{"formula": "Zn4SeS3", "sg": "P-43m", "case": "interstitial Mn, an ordered alloy", "xc": "r2SCAN with HSE06 band edges", "remark": "a lower state may be missing; less sure for a partly filled d or f shell; a charge may not be stable; the host's gap may be too narrow", "transition level ε(0/+) measured from the VBM [eV]": 2.84, "transition level ε(0/+) measured down from the CBM [eV]": 0.19, "transition level ε(−/0) measured from the VBM [eV]": 2.97, "transition level ε(−/0) measured down from the CBM [eV]": 0.06}
{"formula": "amorphous In-Ga oxide (In:Ga = 1:5)", "case": "Ga atom (with a share of the trapped electrons; neighbours O at 1.86, 1.89 and 1.90 Å; nearest metal In at 2.62 Å; 4.11 Å from the defect) at interstitial H (charge -1; as a hydroxyl; nearest metals Ga at 2.3 Å, Ga at 2.7 Å, Ga at 2.7 Å, Ga at 2.7 Å and In at 2.8 Å)", "xc": "LAK on r2SCAN geometries", "remark": "such values missed their lab check; a learned potential made the glass; metals trap two of the electrons, and in HSE06 such forms are almost never as stable as charge +1; includes a lasting rearrangement of the glass", "C_Q(⁷¹Ga) [MHz]": 13.2, "quadrupole asymmetry parameter η": 0.71}
{"formula": "sinoite (disilicon dinitride oxide)", "case": "defect pair of a C-for-N substitution and a N antisite on the O site (C(N)–N(O)), charge -1, spin 1/2, about C1 symmetry, nucleus: O with 2 Si at 1.62 to 1.63 Å, 2.81 Å from the atom with the most spin", "xc": "DFT-HSE06", "site-projected net spin of p character (PAW sphere) [electrons]": 0.014}
{"formula": "non-crystalline In–Ga–Zn oxide with [In]:[Ga]:[Zn] = 4:1:1", "case": "In atom (with a share of the trapped electrons; neighbours O at 2.13, 2.23, 2.25 and 2.53 Å; nearest metal In at 2.96 Å; 1.79 Å from the defect) at an O vacancy (charge 0; the missing O was bonded to 4 In; nearest metals In at 1.8 Å, In at 2.1 Å, In at 2.2 Å, In at 2.8 Å and In at 3.5 Å)", "xc": "LAK on r2SCAN geometries", "remark": "such values missed their lab check, which had only other elements; a learned potential made the glass; includes a lasting rearrangement of the glass; the sign means little, as η is near 1", "¹¹⁵In nuclear quadrupole coupling constant (C_Q) [MHz]": 274, "quadrupole asymmetry parameter η": 0.97}
{"formula": "free-standing (010) slab of polar orthorhombic (Pca21) ZrO2 with 6 cation layers", "case": "polar axis c, 2×1 cell, bare, doped with 2 Al for Zr and 1 O vacancy per 54 Å² cell, dopants in the second cation layer", "xc": "one-shot HSE06 on r2SCAN+rVV10 orbitals and geometries", "remark": "not checked against measurements", "Al incorporation energy with corundum as the source and monoclinic ZrO2 as the sink [eV per Al]": 0.529}
{"formula": "clean β-Ga2O3(010) slab", "case": "ordered monolayer of the thiol C12H26S (R-SH → RS* + H*, R = dodecyl, H* on a surface anion)", "xc": "r2SCAN+rVV10 on rev-vdW-DF2 geometries", "remark": "not checked against measurements; the uncoated surface has a lower, rebuilt form; a small difference, which magnifies errors; at one density or more, includes a rearrangement of the surface", "reaction energy ΔE_r per molecule inserted into the monolayer (from 2.91 to 4.37 molecules/nm², negative if downhill) [eV]": -2.5}
{"formula": "a C vacancy near the interface of nitrided SiO2 on the polar faces of 4H-SiC", "case": "5.8 Å into the 4H-SiC from interface 2, the C face, (000-1), of 4H-SiC against nitrided SiO2, at a site bonded to 4 Si", "xc": "DFT-HSE06", "remark": "one site in one model; this method missed its lab check", "+1/0 trap level above the valence band edge of amorphous SiO2 [eV]": 3.99, "CTL (+1/0) depth below the a-SiO2 CBM [eV]": 3.49, "position of the 0/-2 charge transition level relative to the valence-band maximum of 4H-SiC [eV]": 2.79, "0/-2 transition level below the CBM of 4H-SiC [eV]": 0.35, "0/-2 trap level above the valence band edge of amorphous SiO2 [eV]": 5.12, "CTL (0/-2) depth below the a-SiO2 CBM [eV]": 2.35}
{"formula": "rock-salt lead monoselenide", "case": "C-for-Pb substitution (C(Pb))", "xc": "DFT-HSE06", "remark": "a lower state may be missing; spin-orbit coupling matters here, and is left out; this method missed its lab check", "transition level ε(+/2+) measured from the VBM [eV]": 0.58, "transition level ε(+/2+) measured down from the CBM [eV]": 0.14}
{"formula": "tantalum heminitride (Ta2N)", "sg": "P-3m1", "case": "freestanding 1.47 nm (0001) film, 9 atomic layers, both faces Ta-terminated and cut 1.26 Å above the next N layer", "xc": "RPBE on rescaled r2SCAN geometries", "remark": "this method missed its lab check on elements' work functions", "work function Φ [eV]": 4.69}
{"formula": "Si(100)-(2×1), with one H on each dimer atom, then modified (added HF: 3.4 per nm²)", "case": "recoil ejection of H from the surface, kick along the outward normal to the H atom, which has 1 H-Si bond to the surface and lies 1.92 Å below the highest atom, 1.18 nm² cell at 0 K", "xc": "DFT-r2SCAN", "remark": "Bader's method divides the host's own bonds unreliably", "average QTAIM charge of the Si atoms directly bonded to it before the impulse [e]": 0.58}
{"formula": "pristine Cu2O (111) facet", "case": "O atom (bonded to H and C, and to Cu of the surface; donating an H bond to O) of intact adsorbed MeOH, coverage 0.81 per nm²", "xc": "HSE06 ΔSCF on r2SCAN+rVV10 geometries", "remark": "its lab check passed, but had no case like this; another termination may be more stable; the surface is metastable, as it has a lower form; includes a rearrangement of the slab", "O 1s binding energy (referenced to the vacuum level of the adsorbate-free surface, calibrated to one measured line) [eV]": 538.95, "O 1s relative binding energy (substrate line set to zero) [eV]": 3.28}
{"formula": "1T-SnS2 monolayer, free-standing, with adjacent upper-face and lower-face S vacancies at minimum separation and one Nb atom", "xc": "HSE06+rVV10 on r2SCAN+rVV10 geometries", "remark": "the same calculation in r2SCAN+rVV10 missed its lab check; a lower state that displaces an atom of the sheet isn't counted", "binding strength at the deepest site, measured from the isolated atom (positive if bound) [eV]": 6.90, "most favourable site energy, adatom on the perfect sheet taken as zero [eV]": -1.54}
{"formula": "Ti(N(CH3)2)4 adsorbed at the Si/Ti termination of Ti5Si3(0001)", "xc": "r2SCAN+rVV10//rev-vdW-DF2", "remark": "the same calculation in rev-vdW-DF2 missed its lab check; run without spin, with rev-vdW-DF2's change with spin added", "E_ad (negative = bound) [eV]": -3.59, "energy of formation from Ti(s), CH4(g), NH3(g) and H2(g) [eV]": 3.09}
{"formula": "α-aluminum(III) oxide", "case": "defect pair of a Ca-for-Al substitution and a Ge-for-Al substitution (Ca(Al)–Ge(Al)), charge +1, spin 1/2, about C1 symmetry, nucleus: Ge with 6 O at 1.88 to 1.92 Å, part of the defect, 5.3 Å from the atom with the most spin", "xc": "DFT-HSE06", "remark": "the isotropic part lacks core polarization", "principal HFCC A(⁷³Ge), smallest in magnitude [MHz]": 0.06, "germanium-73 hyperfine tensor eigenvalue with the middle absolute value [MHz]": 0.14, "principal component of A(⁷³Ge) with the largest absolute value [MHz]": 0.14}
{"formula": "Si(001)–Al2O3 interface", "case": "Si dangling bond (backed by three Si) with P in place of the Si (charge 0; 0.7 Å into the Si from the interface; nearest its centre are P at 0.0 Å, Si at 2.3 Å and Si at 2.3 Å) in a stack", "xc": "PBEsol on HSE06 geometries", "remark": "atoms' shifts narrowly missed their lab check; one small model of the interface", "change in initial-state O 1s binding energy caused by the defect at one atom 3.4 Å from its centre [eV]": -0.06, "defect-induced Si 2p BE shift without final-state effects (mean of 2 atoms 3.5 Å from the defect center) [eV]": 0.01, "change in initial-state Si 2p binding energy caused by the defect at one atom 3.8 Å from its centre [eV]": 0.05, "defect-induced Si 2p BE shift without final-state effects (mean of 2 atoms 3.9 Å from the defect center) [eV]": 0.02, "initial-state ΔBE(Si 2p) due to the defect (single atom, lower ΔBE of 2 site types 4.0 Å from defect center) [eV]": 0.00, "defect-induced ΔE_B(Si 2p) (initial state, averaged over 2 atoms 4.0 Å from the defect center, higher of 2 distinct values there) [eV]": 0.08}
{"formula": "amorphous In-Zn-O with In:Zn = 1:3", "case": "O atom (bonded to 1 In and 3 Zn; 3.52 Å from the defect) at an O vacancy with one H 2.1 Å away (charge -1; as H on metal; the missing O was bonded to 2 In and 2 Zn; the metals nearest to the vacant site are Zn at 1.7 Å, In at 2.0 Å, Zn at 2.3 Å, In at 2.6 Å and Zn at 2.6 Å)", "xc": "HSE06 on r2SCAN geometries", "remark": "such values missed their lab check; a learned potential made the glass; it may ionize in a larger cell; metals trap two of the electrons, and in HSE06 such forms are almost never as stable as charge +1", "¹⁷O QCC (C_Q) [MHz]": -2.78}